formula	space group	system	method	result
intermetallic Sc4IrCu3	I4/mmm	I4/mmm site ordering, fraction of unlike pairs = 42%	HSE06	theoretical band gap 0.0 eV
intermetallic AgCu5	P2/m	-	r2SCAN	volume 12 Å³/atom
Ba2AgSbO6	I4/m	-	SevenNet-0+D3(BJ) (machine-learned potential)	lowest optical phonon at the zone centre (negative if imaginary) 91.13 cm⁻¹
CuAuInAlTe4	I-4	(110) in-plane biaxial strain of -0.8%	PBEsol	volume 29 Å³/atom
intermetallic IrNiCu2	C2/m	(100) in-plane biaxial strain of -1%	PBEsol	theoretical band gap 0.0 eV
intermetallic ScPtCoCu	Pmmm	-	optB88-vdW	net moment 0.1 μB/atom
intermetallic Ru7Al	Fm-3m	[110], [001] shear strain component = +2.25%	N12	shear stress 3.960 GPa
scandium aluminum gallium nitride Sc2Al2GaN5	R-3m	-	PBEsol	elastic Debye temperature 842.9 K